Task: estimate the harmonic transition-state theory on optB88-vdW//rev-vdW-DF2 result for the reaction Ta(CH3)2Cl* → Ta(CH3)2* + Cl* on Al-terminated Al3Ta(110) (remark: the same calculation in rev-vdW-DF2 missed its lab check on barriers).
Answer: log10 of the forward rate constant in s⁻¹ at 200 °C 8.0, log10 of the forward rate constant in s⁻¹ at 300 °C 8.9, log10 of the forward rate constant in s⁻¹ at 400 °C 9.6 and log10 of the backward rate constant in site⁻¹ s⁻¹ at 300 °C and unit coverages 9.2

Q: What does HSE06 + Boltzmann transport with a constant relaxation time give for LuIrSn (space group P-62m) (structure optimized with r2SCAN) (remark: the same calculation in r2SCAN missed its lab check on Hall coefficients for a constant mean free path; a component's sign depends on the scattering that is assumed; so anisotropic that a polycrystal's value can lie far from the mean)?
A: The ordinary RH at 295 K (H ∥ a, low-field limit, negative if electron-like) is 0.958 ×10⁻¹⁰ m³/C, the ordinary weak-field Hall coefficient at 295 K with the field along the c axis (negative for electron-like carriers) is 15.3 ×10⁻¹⁰ m³/C and the ordinary Hall effect (OHE) coefficient averaged over orientations at 295 K (weak field, negative for electrons) is 5.74 ×10⁻¹⁰ m³/C.